First-principles data

r²SCAN with spin–orbit coupling predicts that Nb5B6 (Cmmm) (r2SCAN structure, axes a < c < b) has a ⟨vF⟩ of 6.46 ×10⁵ m/s.
RPBE//rev-vdW-DF2 gives the reaction SiHI3(a) → SiI3(a) + H(a) on IrSi(011), Si termination, b < a < c axis convention (remark: the path may rise further; it probably has a faster way to split; only an estimate, as no saddle converged; a reactant or product has no intact minimum; further bonds break past the saddle) an ETS − E(gas-phase reactant) of 0.22 eV.
PBEsol + Boltzmann transport with a constant relaxation time predicts that PPd5Zn (P4/mmm, tetragonal) (r2SCAN structure) (remark: the same calculation in r2SCAN missed its lab check on Hall coefficients for a constant mean free path) has an ordinary Hall coefficient R0 at 295 K in a weak field parallel to a (negative for electron-like carriers) of 1.52 ×10⁻¹⁰ m³/C, a 295 K low-field ordinary Hall coefficient (B along c, electrons negative, holes positive) of -2.12 ×10⁻¹⁰ m³/C and a direction-averaged initial slope dρ_H/dB of the ordinary Hall resistivity at 295 K (negative if electron-like) of 0.310 ×10⁻¹⁰ m³/C.
transition-state theory on rev-vdW-DF2//r²SCAN+rVV10 gives the reaction C6H11O* + H* → C6H12O at a full inhibitor layer of 3-hexyne (bound by hexyne + H* → C6H11*; 3.0 per nm²) on hydroxylated monoclinic ZrO2(-111), with 4.5 bridging OH per nm² (1.33 nm² cell) (remark: r2SCAN+rVV10 missed its lab check on layers' densities and losses; the loss may only thin the layer) a log10 of the net rate per site in s⁻¹ at 150 °C, ignoring competing reactions of -3.7, a log10 of the net rate per site in s⁻¹ at 250 °C, ignoring competing reactions of 0.7, a log10 of the net rate per site in s⁻¹ at 350 °C, ignoring competing reactions of 3.6 and a log10 of the net rate per site in s⁻¹ at 450 °C, ignoring competing reactions of 5.6.
ωB97X-D3(BJ) gives the ligand redistribution TiI4(g) + AlCl3(g) → TiClI3(g) + AlCl2I(g) a length of the newly formed Ti–Cl bond in the first product of 2.15 Å, a Mayer bond order (MBO) of the newly formed Ti–Cl bond in the first product of 1.23 and a net atomic charge of Ti in the first product by Hirshfeld partitioning of 0.23 e.
PBEsol ΔSCF on r²SCAN+rVV10 geometries gives a C atom (in C13H17HfO; bonded to 3 H and C; one of 2 alike) of the adsorbed product of the step O-H* + Hf(MeCp)2Me(OMe) → O-Hf(MeCp)2(OMe)* + CH4 on monoclinic HfO2(-111) hydroxylated to 2.3 bridged and 2.3 terminal OH groups/nm² (coverage 0.76 per nm²) (remark: its lab check passed, but had no case like this; the product may have lower forms) an EB(C 1s) (adsorbate-free surface E_vac = 0, calibrated to one experimental line) of 290.19 eV.
ωB97M-V//ωB97X-D3(BJ) predicts that the gas-phase dissociative ionization e⁻ + acnac → CH3C(O)CHC(CH3)N + CH3⁺ + 2 e⁻ (parent molecule: the neutral radical of the 4-methylamino-3-penten-2-onato ligand) (remark: not checked against measurements) has a 0 K thermochemical limit for the reaction of 12.80 eV.
DFT-r2SCAN predicts that a defect pair of a substitutional N impurity at the C site and interstitial H (N_C–H_i) in 4H-CSi (4H polytype, charge 0, Cs symmetry, local vibrational mode: the 3rd highest of 4) has a Δω_harm (H→D at the defect) of -338.4 cm-1 and a harmonic isotopic frequency ratio ω_H/ωD (D substituted for the H atom of the defect) of 1.341.
HSE06 on r²SCAN geometries gives an O atom (bonded to 1 In, 1 Ga and 1 Zn; 3.57 Å from the defect) at interstitial H (charge +1; as a hydroxyl; nearest metals Zn at 2.3 Å, In at 2.7 Å, In at 2.7 Å, In at 2.8 Å and Zn at 3.0 Å) in amorphous InGaZnO4 (cooled at 3 K/ps) (remark: such values missed their lab check; a learned potential made the glass) a C_Q(¹⁷O) of 4.65 MHz.
HSE06 on r²SCAN+rVV10 geometries predicts that Al-doped ferroelectric orthorhombic HfO2 (Pca2_1) with 12.5% of the cations substituted, the dopants clustered on neighboring sites and charge-compensating vacancies on 3.12% of the O sites (stress-free, Hf28Al4O62 cell, uniform polarization reversal through the tetragonal structure) (remark: not checked against measurements; the tetragonal structure is distorted) has a polarization reversal barrier of 46.1 meV per formula unit.
rev-vdW-DF2 gives the surface reaction CHOH_ads → COH_ads + H_ads on IrAl(110), Al/Ir termination a TS C···H distance (bond cleavage) of 1.30 Å, an absolute value of the transition-state imaginary frequency, frozen slab of 298 cm-1, a q_Bader(ads) at the TS of -0.25 e and a ZPE difference between transition state and initial state of -0.12 eV.
rev-vdW-DF2 gives B in place of one Pt atom in the top plane of the Pt(111) surface (B relaxes off the site) a perpendicular height of boron measured from the outermost atoms of the clean surface of -0.89 Å, an off-center displacement of B of 1.84 Å, a nearest B–Pt separation of 2.03 Å, a partial charge on B from Bader analysis of 0.67 e and a Δr_max (host atoms) of 0.24 Å.
transition-state theory on ωB97M-V//r²SCAN+rVV10 predicts that the reaction EtOH → OEt* + H* (by O-H scission, opening one of the surface's Si-N bonds; EtOH = ethanol) on amorphous Si3N4 with surface densities of 4.3 NH2 and 4.3 NH per nm² (1.16 nm² cell, gas at 10 Pa) (remark: r2SCAN+rVV10 missed its lab check on sticking probabilities; its edge-sharing tetrahedra may be unusually reactive; one patch of a glass that a learned potential made; the slab has a lower form) has an Arrhenius parameter Ea for the rate constant from the adsorbed state at 250 °C of 1.31 eV, a log k (base 10, k in s⁻¹) for the surface reaction from the adsorbed state at 250 °C of -0.8, a log kb (base 10, backward reaction, s⁻¹) at 250 °C of -2.0 and a log10 of the gross forward rate per site in s⁻¹ at 250 °C, not corrected for the reverse reaction of -5.8.
DFT-r2SCAN predicts that HfO2 (polar orthorhombic Pca2₁) doped with Y on 18.8% of the cation sublattice and charge-balanced by vacancies on 4.69% of O sites (stress-free, one quasi-random Hf26Y6O61 cell) (remark: the polar phase is strongly distorted) has a mean static relative permittivity at constant strain of 24.5, a static dielectric constant along the long a axis at fixed strain of 21.1, an ε22(0), electronic plus ionic, at fixed strain of 24.1 and a clamped static relative permittivity along the polar axis c of 28.4.
HSE06 on r²SCAN+rVV10 geometries predicts that Ba impurity replacing Hf at the 180° DW on (010) in the polar o-phase (Pca2_1) of Hf0.5Zr0.5O2 (with the tetragonal pattern reversed and the polar layers in register, which is locally Pbca, cations ordered in planes that alternate along c, charge -2, defect at (0, 0, 0) of the non-polar parent's cell, one defect per 53 Å² of wall, wall moving with oxygen crossing the cation plane) (remark: not checked against measurements; uncorrected for its images' field, which can attract the wall) has a ΔE‡ of the domain-wall step through the defect, easier direction of 0.743 eV, a migration barrier for the domain-wall step through the defect, harder direction of 0.875 eV, an overall DW propagation barrier across the defect site (easier direction) of 1.030 eV and an overall DW propagation barrier across the defect site (harder direction) of 1.162 eV.
B2GP-PLYP-D3(BJ)//ωB97X-D3(BJ) gives gaseous TaCl3(NEtMe) (name: trichloro(ethylmethylamido)tantalum) (remark: not checked against measurements) a vertical IP of 6.69 eV, an adiabatic ionization energy of 6.21 eV and a vertical electron affinity (VEA) of 0.46 eV.
DFT-PBEsol gives an individual Cu ad-atom on Cu(100) whose topmost layer has one in four atoms replaced by Zr (remark: not checked against measurements; the adatom is metastable, as it's lower once it enters or rearranges the surface; the adatom is partly embedded, or the surface buckles under it; the added element's arrangement is assumed) a hopping barrier along the easiest diffusion direction of 0.624 eV and a surface exchange barrier of 0.512 eV.
r²SCAN+rVV10 with spin–orbit coupling predicts that Br on P's site in free-standing monolayer phosphorene (remark: such values missed their lab check) has an ε(0/-) − Ev of 1.23 eV, an Ec − ε(0/-) of -0.20 eV and an ε(0/-1) − E_vac of -3.97 eV.
r²SCAN ΔSCF on r²SCAN+rVV10 geometries predicts that a surface Ti atom (bonded to 8 Si, and to O of the adsorbate; level with the adsorbate-free surface's top heavy atom) beside intact adsorbed H2O2 on clean C54-TiSi2(001) (coverage 0.64 per nm²) (remark: its lab check passed, but had no case like this; the thin slab distorts; the surface is metastable, as it has a lower form; at best metastable, as a reacted form is lower) has a Ti 2p3/2 core-level shift with respect to the substrate line of 0.61 eV, an initial-state component of the Ti 2p3/2 binding energy shift with respect to the substrate line of 0.95 eV and a relaxation contribution to the Ti 2p3/2 chemical shift with respect to the substrate peak of -0.34 eV.
ωB97M-V/SMD//B3LYP-D4 gives the second transition state in the aqueous cleavage of the Si-O bond of Si(CH3)2(CH2OC(O)(C(CH3)(=CH2)))-OCH3 by acid hydrolysis with H3O⁺ (3 further explicit waters, etchant at 1 mol/L, associative path; at this point: Si-O breaks and H transfer) a Si-O Wiberg bond order (bond to the leaving group) of 0.13, an IAO-derived charge of the silicon center of 1.51 e and an IAO charge on the leaving O of -0.61 e.
RPBE//rev-vdW-DF2 predicts that the reaction AlH2(CH3CH(CH3)O)* → AlH2* + CH3CH(CH3)O* on Al-terminated Al3Ti(110) (remark: this method puts whole depositions too far uphill) has a ΔE_rxn (species adsorbed separately) of 0.42 eV.
rev-vdW-DF2//r²SCAN+rVV10 predicts that the etch step (*Si)3SiH + MeOH(g) → (*Si)3Si(OCH3) + H2(g) (MeOH replacing H) on mono-H-terminated Si(111), one H per top-layer Si (1.15 nm² cell) (remark: r2SCAN+rVV10 missed its lab check on barriers) has an intrinsic activation energy (relative to the adsorbed reactant) of 1.40 eV, an energy of the TS referenced to the separated reactants of 1.22 eV, a reverse barrier from the adsorbed products of 1.98 eV and an overall barrier including desorption (largest rise from any state to a later one) of 1.40 eV.
DFT-PBEsol gives tetragonal (P42/nmc) Hf0.5Zr0.5O2 with Mn on 3.12% of the cation sites and compensating vacancies on 1.56% of the O sites (stress-free, one quasi-random Zr16Hf15MnO63 cell) (remark: not checked against measurements) an average high-frequency dielectric constant ε∞ of 5.39.
DFT-r2SCAN gives a Ga atom (neighbours O at 1.92, 1.93, 1.96 and 1.99 Å; H at 1.62 Å; nearest metal Zn at 2.97 Å; 1.62 Å from the defect) at an O vacancy holding two H (charge 0; as two H on metals; the missing O was bonded to 1 Ga and 3 Zn; nearest metals Zn at 1.6 Å, Ga at 1.9 Å, Zn at 1.9 Å, Zn at 3.0 Å and Zn at 3.2 Å) in amorphous ternary oxide containing gallium and zinc in a mole ratio of 1 to 2 (remark: not checked against measurements; a learned potential made the glass; with the core hole its sign may differ) a ΔEB(Ga 1s, initial state) with respect to the pristine-film Ga average of -0.05 eV and an initial-state chemical shift of the Ga 1s XPS binding energy from the same atom's defect-free value of -0.20 eV.